Compound, Case, Functional, Remark, Overall reaction energy per atom removed [eV]
amorphous HfO2 (6.7 F nm⁻²), "reaction Hf* + 4 F* + 4 SiCl4(g) → Hf vacancy + HfCl4(g) + 4 SiFCl3(g) at a top Hf atom (originally bonded to 5 F and 1 O), 1.19 nm² cell", ωB97M-V//r2SCAN+rVV10, "r2SCAN+rVV10 missed its lab check on which materials etch; one patch of a glass that a learned potential made; the surface is metastable, as it has a lower form", 3.16
HfF4 surface with (100) orientation, "reaction Hf* + 4 F* + 4 CH3OH(g) → Hf vacancy + Hf(OCH3)4(g) + 4 HF(g) at a top Hf atom (originally bonded to 6 F), 1.52 nm² cell", ωB97M-V//r2SCAN+rVV10, r2SCAN+rVV10 missed its lab check on which materials etch, 5.46
HfF4 surface with (100) orientation, "reaction Hf* + 4 F* + HNMe2(g) → Hf vacancy + HfF3(NMe2)(g) + HF(g) at a top Hf atom (originally bonded to 6 F), 1.52 nm² cell", rev-vdW-DF2//r2SCAN+rVV10, r2SCAN+rVV10 missed its lab check on which materials etch, 3.75
F-terminated α-Al2O3(0001) (10.2 F/nm²), "reaction Al* + 3 F* + 3 Si(CH3)3(OCH3)(g) → Al vacancy + Al(OCH3)3(g) + 3 SiF(CH3)3(g) at a top Al atom (originally bonded to 3 F and 3 O), in a rebuilt form of the surface, 1.37 nm² cell", rev-vdW-DF2//r2SCAN+rVV10, "r2SCAN+rVV10 missed its lab check on which materials etch; the starting site has a lower form; the surface has many rebuilt forms, and lower ones may exist", 4.00